At the DFT (PBEsol) level, the open [11-2] step on the (111) surface of iridium (Ir) (Fm-3m) (unreconstructed, one layer high, from the vicinal (354) surface with terraces 10.8 Å wide) shows a reduction in step energy per period due to relaxation of 309 meV, a total coordination deficit per step period relative to the terraces (r$_{cut}$ = 3.25 Å) of 4, a periodicity L along the step direction of 4.70 Å and a height difference between adjacent terraces of 2.21 Å. According to DFT (PBEsol), the close-packed step with a square microfacet (A-step) on the N termination of the (111) surface of titanium(III) nitride (TiN) (Fm-3m) (unreconstructed, one layer high, from the vicinal (112) surface with terraces 6.9 Å wide, lowest-energy edge termination in PBEsol at midway chemical potentials, whose least coordinated atom is N with 3 neighbours, with 0.33 fewer N atoms per period than the crystal and its terraces would have) has a reduction in step energy per period due to relaxation of -1187 meV, a total coordination deficit per step period relative to the terraces (r$_{cut}$ = 2.53 Å) of 0.0, a periodicity L along the step direction of 2.98 Å and a height difference between adjacent terraces of 2.43 Å. At the DFT (PBEsol) level, the [1-12] step on the (110) surface of copper (Cu) (Fm-3m) (unreconstructed, one layer high, from the vicinal (7 5 -1) surface with terraces 6.2 Å wide) shows a reduction in step energy per period due to relaxation of 15 meV, a total coordination deficit per step period relative to the terraces (r$_{cut}$ = 3.03 Å) of 1, a periodicity L along the step direction of 4.37 Å and a height difference between adjacent terraces of 1.26 Å.